m-phase Hf0.5Zr0.5O2 (P21/c) containing aluminum at 6.25% and phosphorus at 6.25% of all cations, stress-free, Hf14Zr14Al2P2O64 SQS supercell, one configuration | HSE06 (remark: not checked against measurements; a more distorted form of the stress-free monoclinic phase is lower) | average ion-clamped dielectric constant ε∞ 4.18
diffusion of subsurface O toward the W(110) surface, 6 O adatoms per cell (10.5 nm⁻²), the most weakly bound one resurfacing from its preferred site at most 2.15 Å deep to its preferred surface site while the rest remain adsorbed | RPBE on rescaled rev-vdW-DF2 geometries (remark: not checked against measurements; the saddle leads to a state with another adatom moved; not the effective barrier, as the route passes a lower minimum that would trap the atom) | energy of the saddle point relative to the starting site, without zero-point energy -0.03 eV
Si0.5Ge0.5(100), with OH on each dimer's Si and H on its Ge, on alternate sides of the row, N atom (in C8H26N4Sn; bonded to H, 2 C and Sn; donating an H bond to O; N-C 1.46 Å, N-Sn 2.30 Å) of reacted Sn(NMe2)4 (turned into C8H26N4Sn (with H2 from the slab, on Ge)), coverage 0.82 per nm² | r2SCAN on r2SCAN+rVV10 geometries (remark: one random arrangement of the alloy; other products may be lower) | Bader effective charge of nitrogen in the ground state -1.25 e | net Bader charge of the core-ionized nitrogen atom, core-hole charge included -1.23 e | Bader electrons gained by the adsorbate upon core-hole creation (overestimates the charge transfer) 0.28
Si30C10O55H30 model of organosilicate glass (SiCOH) with a methyl-to-silicon ratio of 1:3, reaction Si-O + H2S → Si-SH + H-O of one molecule with one Si-O bond, scission of a representative 1.62 Å bond, with 4 O around the attacked silicon and 2 Si subtending 137° at the leaving oxygen | r2SCAN+rVV10 (remark: this method missed its lab check on reaction energies; the glass is a bond-switching model; the attacked bond doesn't fully break) | Gibbs free energy of reaction at 25 °C with each gas at 1 bar 2.13 eV | Gibbs free energy of reaction at 400 °C with each gas at 1 bar 2.77 eV | Gibbs free energy of reaction at 900 °C with each gas at 1 bar 3.59 eV
C [Fd-3m], Se on C's site, net spin 0 μB at charge 0 and 1 μB at charge -1, in a metastable form at charge 0 | DD-r2SCAN (remark: such barriers missed their lab check, and real ones can be far lower) | classical electron trapping barrier from configuration-coordinate potential energy curves, defect charge 0 before capture 0.01 eV | Marcus barrier for electron capture in charge state 0 0.00 eV
non-crystalline InGaZnO4 formed by cooling at 270 kelvin per picosecond, O atom (of a hydroxyl; neighbours In at 2.16 Å (which has 6 O), In at 2.25 Å (6 O), Zn at 2.26 Å (5 O), Zn at 2.45 Å (5 O); H at 0.969 Å; 0.97 Å from the defect) at interstitial H (charge +1; as a hydroxyl; nearest metals In at 2.5 Å, Zn at 2.5 Å, Zn at 2.7 Å, Zn at 2.7 Å and In at 2.7 Å) | LAK with a full core hole on r2SCAN geometries (remark: such values missed their lab check; a learned potential made the glass) | O K-edge onset energy relative to that of the same atom in the defect-free cell 2.17 eV | shift of the intensity-weighted mean energy of the O K-edge absorption vs. the same atom with the defect absent 0.91 eV
(001)-oriented monoclinic ZrO2 after surface hydroxylation (7.5 × 10¹⁴ OH/cm² in bridging sites), C atom (in C2H3O2; bonded to 2 O and C) of reacted acetic acid (split into C2H3O2 (on Zr) and H (on O)), surface coverage 0.93 nm⁻² | r2SCAN ΔSCF on r2SCAN+rVV10 geometries (remark: not checked against measurements; other products may be lower; less sure, as electrons probably drifted into a level that the hole pulls down) | C 1s XPS chemical shift referenced to the C atom bonded to C and 2 O in the free AcOH molecule -1.78 eV | final-state contribution to the C 1s core-level shift relative to C bonded to 2 O and C in gas-phase AcOH -1.75 eV
hydroxylated wurtzite ZnO(10-10), with 3.0 terminal OH, 3.0 bridging OH and 3.0 H2O per nm², reaction O-H* + MoO2Cl2 → O-MoO2Cl* + HCl (first ligand exchange), periodic cell with a 1.34 nm² cross section | HSE06-D3(BJ)//r2SCAN+rVV10 (remark: r2SCAN+rVV10 missed its lab check on barriers; other bonds change too) | ΔE‡ relative to the adsorbed reactants 0.66 eV | TS energy relative to isolated reactants -0.77 eV | reverse barrier (from the adsorbed state) 0.60 eV | overall activation energy (maximum energy increase from any state to any later state, including desorption) 0.79 eV
o-ZrO2 (Pca2_1) anion-doped with Se on 6.25% of the anion sublattice, zero stress, Zr32O60Se4 supercell, homogeneous switching via Pbcm with O atoms crossing the cation planes | r2SCAN (remark: the same calculation in r2SCAN+rVV10 missed its lab check; real films switch at far lower fields) | forward intrinsic coercive field (maximum-slope estimate from the switching path) 11.7 MV/cm | intrinsic switching field from the maximum slope of the energy path, backward 11.8 MV/cm
lone Na ad-atom directly on InAs(110), with no layer in between | transition-state theory on HSE06//r2SCAN+rVV10 with r2SCAN+rVV10's prefactor (remark: the same calculation in r2SCAN+rVV10 missed its lab check on barriers) | hopping rate per path in the second easiest direction at 25 °C 560 s⁻¹ | hopping rate per path in the second easiest direction at 100 °C 51000 s⁻¹ | hopping rate per path in the second easiest direction at 250 °C 8.6e+06 s⁻¹ | hopping rate per path in the second easiest direction at 400 °C 1.5e+08 s⁻¹
wet-etch step in which aqueous HF2⁻ breaks the Al-N bond of the AlN cluster model AlF2(H2O)-NHAl(OH)2(H2O), explicit solvation by 3 further H2O, 1 mol dm⁻³ etchant, mechanism in which the metal first coordinates the new ligand | ωB97M-V/C-PCM//B3LYP-D4 (remark: this method missed its lab check; includes the metal's uptake of water; the metal may hold too few waters; forms with a further bridge, which can be much lower, were left out) | complexation free energy at 25 °C (reactant complex minus separated reactants) -20.9 kJ/mol | first transition-state free energy referenced to the reactants at infinite separation (aluminum–fluorine bond formation, 25 °C) -4.8 kJ/mol | relative free energy ΔG of IM1 at 25 °C (bond still intact, new ligand other than water at the metal centre, separated reactants taken as zero) -42.9 kJ/mol | ΔG_TS2 relative to the free reactants (Al-F bond forming, T = 25 °C) -24.5 kJ/mol | G_rel of intermediate 2 after coordination of a new non-water ligand to the metal and before bond cleavage (25 °C, reference: separated reactants) -68.1 kJ/mol | ΔG(separated reactants → Al-N cleavage TS3) at 25 °C -24.5 kJ/mol
amorphous In-Ga-Zn oxide (In:Ga:Zn = 2:3:1), Ga atom (bonded to 4 O; 2.87 Å from the defect) at an O vacancy with one H 2.6 Å away (charge -1; as H on metal; the missing O was bonded to 3 In; the metals nearest to the vacant site are In at 1.5 Å, In at 2.0 Å, In at 2.3 Å, Ga at 3.1 Å and Zn at 3.2 Å) | r2SCAN (remark: not checked against measurements; a learned potential made the glass; metals trap two of the electrons, and in HSE06 such forms are almost never as stable as charge +1; without the cell's charged background, about 0.2 eV higher per unit of positive charge; with the core hole its sign may differ) | initial-state Ga 1s core-level shift (CLS) from the mean Ga binding energy in the defect-free film -0.07 eV | Ga 1s BE shift (initial state only, same atom, defective minus pristine) 0.07 eV
gaseous BrF2, name: bromine difluoride | G0W0@ωB97X-D3(BJ)//ωB97X-D3(BJ) (remark: not checked against measurements) | binding energy of occupied level 13 counted down from the HOMO, degenerate levels counted once 26.1 eV | binding energy of occupied level 14 counted down from the HOMO, degenerate levels counted once 27.1 eV | binding energy of occupied level 15 counted down from the HOMO, degenerate levels counted once 36.4 eV | binding energy of occupied level 16 counted down from the HOMO, degenerate levels counted once 37.0 eV
β-Ga2O3 [C2/m], N on O's site next to a vacancy of Ga, on the Ga site with 4 O neighbours at a mean 1.84 Å and the O site with 3 Ga neighbours at a mean 1.87 Å, net spin 0 μB at charge -2 and 1 μB at charge -3 | r2SCAN (remark: one charge is never the lowest (negative U); a lower electronic state was found; the pair isn't bound at some charges; one vibration describes it poorly; the host also self-traps holes; such barriers missed their lab check, and real ones can be far lower) | classical barrier to hole trapping by the defect in charge state -3, from configuration-coordinate curves 0.12 eV
wurtzite gallium nitride, magnesium–beryllium complex (Mg_Ga–Be_i), charge +1, Cs symmetry, local vibrational mode: the 2nd highest of 8 | RPBE at r2SCAN's lattice | mode frequency (harmonic) 810 cm⁻¹
Nb at the fcc Ir Σ5 (310)[001] symmetric tilt GB, area per solute atom of 0.94 nm² | RPBE (remark: only its sign in r2SCAN was checked against measurements) | Rice-Wang strengthening energy per solute atom (positive = strengthening, negative = embrittling), solute in its most stable site on either fracture surface 0.03 eV